DFT results

formula, symmetry, system, method, result
KMoCl6, No. 148, -, DFT (PBEsol), lowest optical phonon at the zone centre (negative if imaginary) 43.41 cm⁻¹
SnZrF6, No. 148, -, DFT (PBEsol), lowest optical phonon at the zone centre (negative if imaginary) 16.70 cm⁻¹; mean electronic relative permittivity 2.419; long-wavelength refractive index (mean over directions) 1.555; birefringence (extraordinary less ordinary index) 0.000
GaAlNAs, P3m1, -, DFT (r2SCAN), lowest optical phonon at the zone centre (negative if imaginary) 54.38 cm⁻¹
Sc7AlN8, Cmmm, -, DFT (PBEsol), lowest optical phonon at the zone centre (negative if imaginary) 187.2 cm⁻¹
CaInVF6, No. 149, -1.5% uniaxial deformation along [0001], DFT (r2SCAN), lowest optical phonon at the zone centre (negative if imaginary) 48.43 cm⁻¹
ilmenite-type MgGeO3, No. 148, -1.5% (10-10) biaxial strain, rigid-ion Morse (force field), lowest optical phonon at the zone centre (negative if imaginary) 207.8 cm⁻¹
HfTiZnIn, P4mm, -, HISS, lowest optical phonon at the zone centre (negative if imaginary) 99.56 cm⁻¹
Cd4SnTe5, I4/mmm, on the lattice of Ca4SnTe5, DFT (r2SCAN), lowest optical phonon at the zone centre (negative if imaginary) -43.32 cm⁻¹
ordered Cd0.8Zn0.2S0.8Se0.2, No. 160, +2.4% (0001) biaxial strain, DFT (r2SCAN), lowest optical phonon at the zone centre (negative if imaginary) 29.81 cm⁻¹; mean electronic relative permittivity 5.735; long-wavelength refractive index (mean over directions) 2.395
ZrCoPtZn, F-43m, -, DFT (PBEsol), lowest optical phonon at the zone centre (negative if imaginary) 139.2 cm⁻¹
Cd2HgS2Te, No. 44, +1.5% (010) biaxial strain, Stillinger-Weber (force field), lowest optical phonon at the zone centre (negative if imaginary) 67.72 cm⁻¹
MnIrPtAu, Pmmm, on the lattice of TiIrPtAu, hybrid DFT (HSE06), lowest optical phonon at the zone centre (negative if imaginary) 87.14 cm⁻¹
Mn2CoGa, No. 99, in the Mn2CoAl lattice, DFT (r2SCAN), lowest optical phonon at the zone centre (negative if imaginary) 179.5 cm⁻¹
LiC2HO2, No. 2, -, DFT (PBEsol), lowest optical phonon at the zone centre (negative if imaginary) 101.2 cm⁻¹; mean electronic relative permittivity 2.786; long-wavelength refractive index (mean over directions) 1.669
chalcopyrite BeGeP2, -, -, DFT (PBEsol), lowest optical phonon at the zone centre (negative if imaginary) 132.1 cm⁻¹; mean lattice thermal conductivity at 300 K 55.98 W/(m K); lattice thermal conductivity across the c axis at 300 K 55.75 W/(m K); lattice thermal conductivity along the c axis at 300 K 56.44 W/(m K); mean lattice thermal conductivity at 300 K with a single isotope of each element 66.89 W/(m K)
ordered AgInSe1.5S0.5, No. 6, "+2% [010] uniaxial strain, lateral dimensions fixed", DFT (PBEsol), lowest optical phonon at the zone centre (negative if imaginary) 24.63 cm⁻¹